FePd4Pt3 (Pmmn, No. 59)
functional: r²SCAN
Fe 3d electron count per atom (filled states): 6.4
centroid of the occupied Fe 3d PDOS (EF = 0): -3.87 eV
Pd 4d electron count per atom (filled states): 9.3
centroid of the occupied Pd 4d PDOS (EF = 0): -2.67 eV
Pt 5d electron count per atom (filled states): 9.0
centroid of the occupied Pt 5d PDOS (EF = 0): -3.37 eV

PdGa2Br6Cl2 (C2/m, No. 12)
functional: r2SCAN with spin–orbit coupling
valence-band spin splitting: 0.00 meV
spin-splitting parameter α of the valence band: 0.00 eV Å
conduction-band spin splitting Δc: 0.00 meV
linear spin-splitting coefficient of the conduction band: 0.00 eV Å

SrMg4Ir2 (P4_2/mnm, No. 136)
functional: r²SCAN
G: 29.7 GPa
elastic modulus: 77.8 GPa
Poisson ratio (ν): 0.31
ρ: 6.53 g/cm³
B: 68.7 GPa
universal anisotropy index A^U: 0.67

CoNiIr4 (Cmc2_1, No. 36)
functional: r²SCAN
mean atomic volume: 13.2 Å3/atom